Relaxed structures from a DFT study of a free-standing (-111) film of 5 cation layers cut from monoclinic (P21/c) HfO2; with 4 × (O added as a peroxide) on each face per 44 Å² cell

They can include metastable forms, forms that only their symmetry keeps from distorting, and reference structures, such as a clean host or a free molecule. Many lattices were held, and may come from another functional. Learned potentials proposed many of the starting structures, and made any amorphous part.

A film (20 Hf and 48 O atoms), relaxed in r2SCAN+rVV10:
68
Lattice="6.6928 0 0 3.2212 6.5086 0 0 0 30.9" pbc="T T F"
O 2.528 4.536 6.977
O 5.765 2.463 7.332
O 4.279 6.398 7.794
O 8.316 3.874 7.913
O 5.543 3.572 8.275
O 7.091 6.262 8.42
Hf 3.546 4.349 8.679
O 3.219 6.45 8.826
O 3.416 2.261 8.929
Hf 5.339 1.549 9.086
Hf 2.121 0.785 9.359
Hf 7.13 4.342 9.522
O 7.298 2.226 9.809
O 7.373 6.482 9.877
O 5.185 5.243 10.044
O 2.343 4.418 10.398
O 5.141 2.021 11.093
O 2.313 1.09 11.463
O 6.866 4.159 11.69
Hf 7.055 1.996 11.997
O 3.387 6.461 12.025
Hf 5.338 5.556 12.209
Hf 8.814 4.907 12.384
O 4.051 4.038 12.609
Hf 3.843 2.006 12.67
O 7.308 6.337 12.938
O 1.882 2.9 13.188
O 5.782 2.06 13.573
O 5.131 6.044 14.197
O 9.037 5.211 14.577
O 3.614 1.794 14.809
Hf 7.071 6.119 15.092
O 6.864 4.089 15.219
Hf 2.116 3.206 15.359
Hf 5.579 2.528 15.558
O 0.823 1.654 15.688
Hf 3.845 6.135 15.79
O 4.086 3.949 16.105
O 5.344 0.522 16.321
O 5.781 6.246 16.673
O 1.923 3.587 17.354
O 5.813 2.81 17.741
O 3.617 5.899 17.935
Hf 3.844 3.73 18.242
O 3.667 1.704 18.431
Hf 5.584 0.792 18.528
Hf 2.375 0.142 18.666
O 7.506 5.741 18.747
Hf 7.331 3.724 18.941
O 0.863 1.532 19.229
O 5.36 4.654 19.464
O 2.541 3.893 19.82
O 5.433 0.989 20.554
O 2.582 0.388 20.86
O 7.1 3.422 21.071
Hf 0.66 1.25 21.349
O 4.344 3.191 21.447
Hf 5.627 4.889 21.588
O 3.71 5.754 21.761
Hf 2.443 4.142 21.876
O 7.618 5.622 22.194
Hf 4.243 1.202 22.306
O 2.227 2.095 22.602
O 4.396 3.589 22.888
O 6.172 1.67 22.988
O 6.577 5.827 23.231
O 1.782 3.159 23.528
O 5.365 0.887 23.923
